According to BEEF-vdW, the (110) surface of Ni2TiSc [P4/mmm, No. 123] (8.5 Å thick film) has an electron work function of 3.73 eV.
At the PBEsol level, NaO3Cl [P213] shows a heat of formation of -0.76 eV/atom. Measurements on it find a formation enthalpy of -366 kJ/mol (298 K).
At the r2SCAN+SOC level, the (101) surface of BaCaSb [P4/nmm] (12.9 Å film) shows an electron work function of 3.16 eV.
At the r2SCAN level, ordered Hf0.875Zr0.125Si [Cm, No. 8] shows a D(E) averaged from about 0.4 eV below to about 0.4 eV above EF of 0.256 states/eV per atom and an energy relative to the composition-weighted average of HfSi and ZrSi in their Pnma forms of 0.637 meV atom⁻¹.
At the WC level, Os_Fe in Al4FeMn3 [P4/mmm, No. 123] (substitution level 1/4) shows a D(E) averaged from about 0.4 eV below to about 0.4 eV above EF of 0.839 states/eV per atom, a spin polarization ratio near the Fermi energy of -46.52 %, a cell spin magnetic moment of 24.69 Bohr magnetons and a maximum atom-resolved spin moment of 2.119 Bohr magnetons.
According to r2SCAN, V_Be (q = 0) (site 2 of 2) in C14 WBe2 [P6_3/mmc, No. 194] (W-rich environment, 36 atoms per supercell) has a ΔEf of 2.52 eV.
At the r2SCAN level, Ti_V (8-fold site) in Ag2V3 [I4/mmm, No. 139] (substitution level 1/15) shows a cell length a of 3.048 Å, a c of 16.16 Å, a ⟨dNN⟩ (dopant site, 8-fold coordination) of 2.609 Å and a relative change in mean atomic volume of 0.832 %.
At the HSE06 level, AlFrGe [P4/nmm, No. 129] shows a theoretical energy gap of 0.00 eV.